First-principles data

We ran r2SCAN+rVV10 on the reaction HfCl4 → HfCl3* + Cl* at a full inhibitor layer of acetic acid (bound by AcOH + OH* → C2H3O2* + H2O; 5.7 per nm²) on w-CoO(0001) with a bridging OH density of 5.7 × 10¹⁴ cm⁻² (Co native oxide model) (lateral cell area: 1.40 nm²) (remark: an unconfirmed saddle) and found that its reacting Hf-O distance at the transition state is 2.82 Å, its reacting Cl-Co distance at the transition state is 2.48 Å and its reacting Hf-Cl distance at the transition state is 2.63 Å.
We ran LAK on single missing O atom in a stack of amorphous Al2O3 between two Ru(0001) electrodes (at interface 1, 2.1 Å away from the last atomic plane of the electrode, bonded to 2×Al and 1×Ru, 10.5×10¹³ cm⁻²) (remark: one site in one model; not checked against measurements) and found that its formation energy at the electrode's Fermi level (against O2 molecules) is 3.93 eV, its scavenging energy to move this site's O into the electrode (negative if favourable) (between the electrode's inner atoms) is 4.95 eV and its energy to move this site's O to the nearer interface (negative if favourable) is 0.94 eV.
When SiF2I_ad → SiF2_ad + I_ad on TiSi2(021) (C49 phase, Si termination, axes b > c > a) is calculated with optB88-vdW//rev-vdW-DF2 (remark: not checked against measurements; a pose with a barely broken bond is lower), the reaction energy (each species adsorbed separately) is -0.62 eV.
When an O atom (neighbours Ga at 1.87 Å (which has 4 O), Ga at 1.95 Å (4 O), Ga at 2.14 Å (5 O), Ga at 2.30 Å (6 O); 3.93 Å from the defect) at an O vacancy holding one H (charge +1; as H on metal; the missing O was bonded to 1 In and 2 Ga; nearest metals Ga at 1.9 Å, In at 2.5 Å, Ga at 2.9 Å, Ga at 2.9 Å and Ga at 3.3 Å) in amorphous phase of In-Ga-Zn-O with 1:4:1 cation stoichiometry is calculated with HSE06 ΔSCF on r2SCAN geometries (remark: not checked against measurements; a learned potential made the glass; without the cell's charged background, about 0.2 eV higher per unit of positive charge), the core-level O 1s binding-energy shift (relative to its element's mean in the defect-free film) is 0.22 eV.
We ran LAK on r2SCAN geometries on an O atom (bonded to 2 In and 1 Ga; 3.68 Å from the defect) at an O vacancy holding one H (charge -1; as H on metal; the missing O was bonded to 2 In and 2 Zn; nearest metals In at 1.5 Å, In at 2.1 Å, Zn at 2.5 Å, Zn at 2.6 Å and Ga at 3.9 Å) in low-density a-InGaZnO4 model with ρ = 5.24 g·cm⁻³ (remark: such values missed their lab check; a learned potential made the glass; metals trap two of the electrons, and in HSE06 such forms are almost never as stable as charge +1) and found that its quadrupole coupling C_Q of ¹⁷O is 4.13 MHz.
When an O atom (neighbours In at 2.03 Å (which has 6 O), In at 2.06 Å (6 O), In at 2.09 Å (6 O)) in amorphous In-Ga-Zn oxide (In:Ga:Zn = 3:1:1) (defect-free, quenched sample 2, 1 eV broadening, energy scale calibrated to ZnO's measured peak) is calculated with LAK with a full core hole on r2SCAN geometries (remark: not checked against measurements; a learned potential made the glass), the peak cross-section of the O K-edge absorption (1st of 2 peaks) is 0.70 Mb and the peak cross-section of the O K-edge absorption (2nd of 2 peaks) is 1.06 Mb.
We ran ωB97X-D3(BJ) on gaseous SiMe3(SH)⁺ (doublet, cation of: trimethyl(sulfanyl)silane) and found that its Hirshfeld charge on the Si atom is 0.45 e, its least positive Hirshfeld charge on one methyl ligand is 0.02 e, its most positive Hirshfeld charge on one methyl ligand is 0.03 e, its Hirshfeld charge on the sulfanyl ligand is 0.48 e, its Hirshfeld spin population on the Si atom is 0.03 and its lowest Hirshfeld spin population on one methyl ligand is 0.00.
We ran DFT-LDA on rocksalt-structured AlN with substitutional Sc at a cation fraction of 33.3% (fully relaxed Al32Sc16N48 supercell, one special quasi-random structure) (remark: the same calculation in r2SCAN+rVV10 missed its lab check) and found that its energy relative to the wurtzite phase is 3.3 meV per formula unit.
When substitutional N at the O site in a-InGaZnO with In:Ga:Zn = 5:1:6 (oxygen site, original nearest neighbors: Ga 1.84 Å, In 2.06 Å, In 2.16 Å) is calculated with DD-PBE0 (remark: a learned potential made the glass; not checked against measurements, and a related check on crystals missed; a single hole may be bound too weakly; one site in one model), the effective correlation energy U is 0.44 eV.
We ran RPBE//rev-vdW-DF2 on the dissociation of adsorbed CH3O into adsorbed CH3 and O on the Al/Rh-terminated RhAl(110) surface (remark: not checked against measurements) and found that its reaction energy (each species adsorbed separately) is -0.17 eV.
We ran RPBE on rescaled r2SCAN geometries on a free-standing 0.64 nm thick (0001) film of Ru (P6_3/mmc, #194) (3 atomic layers thick, top surface covered by an ordered oxygen overlayer at 7.9 atoms nm⁻², T = 300 K, current ∥ [11-20]) (remark: not checked against measurements) and found that its ballistic conductance per width (Fermi level shifted by -0.2 eV) is 9.54 G₀/nm, its ballistic conductance per width (Fermi level shifted by -0.1 eV) is 10.1 G₀/nm, its ballistic conductance per width (Fermi level shifted by +0.1 eV) is 10.5 G₀/nm and its ballistic conductance per width (Fermi level shifted by +0.2 eV) is 9.38 G₀/nm.
We ran B2GP-PLYP-D3(BJ)//ωB97X-D3(BJ) on the gas-phase dissociative ionization e⁻ + Cu(acac)(SMe2) → Cu(acac) + Me2S⁺ + 2 e⁻ (acac: acetylacetonato) (remark: not checked against measurements) and found that its thermochemical threshold energy at 0 K is 9.90 eV.
When a free-standing (001) slab of monoclinic (P21/c) ZrO2 with 6 cation layers (uncapped, biaxial strain: -1.5%) is calculated with r2SCAN+rVV10 (remark: not checked against measurements), the effective coordination number in cation layer 1 (counted from the surface, mean of both faces) is 4.8, the effective coordination number in cation layer 2 (counted from the surface, mean of both faces) is 6.1 and the effective coordination number in cation layer 3 (counted from the surface, mean of both faces) is 6.4.
When O_i defect in amorphous In-Ga oxide, cation ratio In:Ga = 1:5 (at a site where it rests at charge 0 as a peroxide ion, with O bonded to Ga at 1.88 Å, In at 2.13 Å, and O bonded to Ga at 1.96 Å, Ga at 1.98 Å, Fermi level at the conduction band minimum, against ½O2) is calculated with HSE06 (relaxed in HSE06) (remark: a learned potential made the glass; not checked against measurements, and a related check on crystals missed; one site in one model), the formation energy (charge 0) is 0.97 eV, the formation energy (charge -1) is -0.22 eV and the formation energy (charge -2) is -1.68 eV.
When a Cl atom (bonded to Mo) of intact adsorbed MoCl5 on clean W(110) (at a coverage of 0.88/nm²) is calculated with r2SCAN ΔSCF on r2SCAN+rVV10 geometries (remark: not checked against measurements; may be in another magnetic state; at best metastable, as a reacted form is lower; a charge-transfer final state, so the main line may lie higher), the core-level Cl 2p3/2 binding-energy shift (relative to Cl bonded to H in gaseous HCl, after adding the adsorbate-free surface's work function) is -5.58 eV and the final-state (screening) part of the Cl 2p3/2 shift (relative to Cl bonded to H in gaseous HCl, after adding the adsorbate-free surface's work function) is -3.83 eV.
We ran a mean-field microkinetic model on r2SCAN+rVV10//rev-vdW-DF2 (worse than guessing on published processes) on thermal ALD of Mo3Si on Si-terminated Mo3Si(110) from Mo(PF3)6, then SiH4 (doses: 10 Pa for 2 s then 100 Pa for 10 s, with 5 s purges) (remark: this model missed its lab check; no growth of Mo3Si; that may be false, as this functional puts deposition too far uphill) and found that its net Mo growth per cycle (400 °C) is 0.00 atoms/nm² and its net Si growth per cycle (400 °C) is 0.00 atoms/nm².
When the gas-phase reaction SnCl3(NEtMe) → SnCl2(NEtMe) + Cl is calculated with a collision-limit estimate on ωB97M-V//PBE0-D3(BJ) (remark: not checked against measurements), the log10 of an upper bound on the high-pressure rate constant in s⁻¹ (200 °C) is -18.4, the log10 of an upper bound on the high-pressure rate constant in s⁻¹ (300 °C) is -12.1 and the log10 of an upper bound on the high-pressure rate constant in s⁻¹ (400 °C) is -7.7.
We ran PBE0-D3(BJ)/SMD//B3LYP-D4 on the aqueous cleavage of the B-N bond of B(NH2)(OH)-NHB(NH2)2 (a cluster model of boron nitride) by acid hydrolysis with H3O⁺ (microsolvated by 3 extra waters, 1 mol/L etchant, associative route) (remark: this method missed its lab check; the change with temperature is unreliable; probably overstates the barrier, as another protonated group would leave first) and found that its log10 of the Eyring rate per bond in s⁻¹ (80 °C, 1 mol/L of etchant) is 7.0 and its log10 of the Eyring rate per bond in s⁻¹ (160 °C, 1 mol/L of etchant) is 7.7.
We ran r2SCAN meta-GGA on an In atom (bonded to 5 O; 2.99 Å from the defect) at an O vacancy (charge +2; the missing O was bonded to 2 In and 1 Ga; nearest metals In at 2.2 Å, Ga at 2.3 Å, In at 2.6 Å, In at 3.0 Å and Ga at 3.4 Å) in amorphous phase of In-Ga-Zn-O with 3:2:1 cation stoichiometry (remark: not checked against measurements; a learned potential made the glass; without the cell's charged background, about 0.2 eV higher per unit of positive charge; with the core hole its sign may differ) and found that its initial-state In 1s binding-energy shift (relative to its element's mean in the defect-free film) is 0.17 eV and its initial-state In 1s binding-energy shift (relative to the same atom without the defect) is -0.08 eV.
When the reaction Ru(tmm)(CO)3 → Ru(tmm)(CO)2* + CO* (Ru(tmm)(CO)3 = tricarbonyl(trimethylenemethane)ruthenium) at a full inhibitor layer of bis(dimethylamino)dimethylsilane (bound by SiMe2(NMe2)2 → SiC6H17N2* + ½ H2; 2.0 per nm²) on bare Mo(110) (1.54 nm² cell) is calculated with r2SCAN+rVV10 (remark: not checked against measurements; from a constrained structure, not a true saddle; the inhibitors move aside, over an unknown barrier; the top may be a constrained point on the way into the layer), the transition-state energy (relative to the separated reactants) is -0.14 eV and the shift of the transition-state energy by the inhibitor (inhibited less uninhibited surface, each at its best site) is 5.21 eV.
When the gas-phase dissociation As(SiMe3)Cl2⁻ → As(SiMe3)Cl + Cl⁻ is calculated with ωB97M-V//ωB97X-D3(BJ) (remark: not checked against measurements), the dissociation energy at 0 K is 1.29 eV.
When the transition state of the gas-phase reaction HfCpCl3 + cyclo[OSiH2OSiH2OSiH2OSiH2] → Hf(OSiH2OSiH2OSiH2OSiH2Cl)CpCl2 (singlet path; second reactant: a molecular model of a siloxane ring of four Si; surface modeled: silica) is calculated with ωB97X-D3(BJ), the Si-Cl distance (forming bond) is 2.23 Å and the Si-Cl Mayer bond order (forming bond) is 0.77.
When an O atom (bonded to 2 Si at 1.62 to 1.72 Å with an angle of 151°; 1.7 Å from the defect's centre; 0.2 Å into the amorphous SiO2 from the Si/SiO2 interface at the channel's upper face) at a Si dangling bond (backed by two Si and one O) (charge -1; at the Si/SiO2 interface at the channel's upper face) in a stack of HfO2/nitrided SiO2/Si(001) is calculated with r2SCAN ΔSCF on HSE06 geometries (remark: atoms' shifts narrowly missed their lab check; one small model of the interface), the core-level O 1s binding-energy shift (relative to the same atom without the defect) is -1.03 eV.
When a hydrogen–hydrogen defect pair (H_i–H_i) in BN (F-43m, #216) (q = 0) is calculated with r2SCAN meta-GGA, the Bader charge of B (one atom 0.2 Å from the defect's centre) is 2.04 e, the Bader charge of N (mean over 3 atoms 1.5 Å from the defect's centre) is -2.18 e, the Bader charge of N (one atom 2.3 Å from the defect's centre) is -1.87 e, the Bader charge of B (mean over 3 atoms 2.3 Å from the defect's centre) is 2.19 e, the Bader charge of N (mean over 3 atoms 2.7 Å from the defect's centre) is -2.19 e and the Bader charge of B (mean over 3 atoms 3.0 Å from the defect's centre) is 2.20 e.
We ran rev-vdW-DF2 on the reaction Al(CH3CH(CH2)CH3)3* → Al(CH3CH(CH2)CH3)2* + CH3CH(CH2)CH3* on Al-terminated θ-CuAl2(001) precovered with 1.1 acac per nm² (1.83 nm² cell, acac: acetylacetonate) (remark: the barrier may be too high, as the path starts above the reactants' lowest state; the layer rearranges into a higher form than its reference, and a lower one may exist) and found that its Al-C distance in the transition state (breaking bond) is 2.66 Å, its magnitude of the transition state's imaginary frequency (rigid slab) is 48 cm-1, its net Bader charge on the adsorbate in the transition state is -0.65 e and its zero-point correction to the forward barrier is 0.00 eV.
We ran B2GP-PLYP-D3(BJ)//ωB97X-D3(BJ) on the gas-phase dissociative electron attachment e⁻ + SH(NEtMe) → SH⁻ + NEtMe (remark: not checked against measurements) and found that its thermochemical threshold energy at 0 K is 0.25 eV.
When the reaction Si-Si + HF → Si-F + H-Si of one molecule with one Si-Si bond in amorphous Si40O70 cell representing SiOₓ at x = 1.75 (at one 2.35 Å bond picked for a low product, with the attacked Si bonded to 3 O and 1 Si, and the leaving Si to 3 O and 1 Si at angles of 106°, 111° and 113° to the bond) is calculated with r2SCAN on r2SCAN+rVV10 geometries (remark: barely checked against measurements; the glass is a bond-switching model; other bonds change too; probably about 0.2 eV too low, to judge by coupled cluster on molecules), the transition-state energy (relative to the free gas and the empty glass) is 1.31 eV and the activation barrier (from the molecule's lowest state beside the bond) is 1.66 eV.
We ran r2SCAN+rVV10 on the etch step (*O)3SiF + H2O(g) → (*O)2SiF(OH) + *OH (H2O breaking the Si-O back bond) on (101)-oriented SiO2 in the alpha-cristobalite phase with 4.9 surface F atoms per nm² (periodic slab with a lateral area of 1.63 nm²) and found that its calculated gap of the thin slab with its surface states (before the step) is 7.07 eV, its calculated gap of the thin slab with its surface states (at the transition state) is 6.88 eV and its calculated gap of the thin slab with its surface states (with the products adsorbed) is 7.00 eV.
We ran LAK on r2SCAN geometries on Si3Ge:Al (P-4m2, [Al] = 2.5×10²⁰ cm⁻³, 2.08% of Ge sites) (ordered alloy, periodic dopants in charge state q = 0, undoped lattice parameters from r2SCAN, w/o SOC) (remark: not checked against measurements) and found that its shift on doping of the lowest level into which the valence band edge splits is -0.257 eV, its spectral weight of the lowest level into which the valence band edge splits is 7 %, its shift on doping of the second-lowest level into which the valence band edge splits is 0.060 eV and its spectral weight of the second-lowest level into which the valence band edge splits is 91 %.
When the reaction Co(C2H4)* → Co* + C2H4* on Co(0001) is calculated with harmonic transition-state theory on optB88-vdW//rev-vdW-DF2 (remark: the same calculation in rev-vdW-DF2 missed its lab check on barriers; the saddle has no imaginary mode on a rigid slab), the log10 of the forward rate constant in s⁻¹ (200 °C) is 7.9, the log10 of the forward rate constant in s⁻¹ (300 °C) is 8.5, the log10 of the forward rate constant in s⁻¹ (400 °C) is 8.9 and the log10 of the backward rate constant in s⁻¹ (300 °C, per site at unit coverages) is 10.6.
We ran DFT (PBEsol) on P migration by the vacancy mechanism in CuAu-I ordered InGaAs2 (P-4m2) (an ordered alloy, path: the lowest for long-range travel within one plane, on As's site, paired with a vacancy of As, charge +1) (remark: not checked against measurements) and found that its migration barrier is 2.18 eV.
We ran HSE06 on r2SCAN geometries on an O atom (neighbours Ga at 1.89 Å (which has 4 O), In at 2.20 Å (5 O), In at 2.24 Å (5 O); 2.34 Å from the defect) at an O vacancy (charge +1; the missing O was bonded to 3 In; nearest metals In at 2.0 Å, In at 2.2 Å, In at 2.8 Å, Ga at 3.3 Å and Ga at 3.9 Å) in amorphous phase of In-Ga-Zn-O with 1:2:1 cation stoichiometry (remark: not checked against measurements; a learned potential made the glass; this form is never the stable one in HSE06) and found that its isotropic ¹⁷O hyperfine coupling is -76.6 MHz, its principal ¹⁷O hyperfine value (smallest in size) is -66.6 MHz, its principal ¹⁷O hyperfine value (middle in size) is -66.9 MHz and its principal ¹⁷O hyperfine value (largest in size) is -96.4 MHz.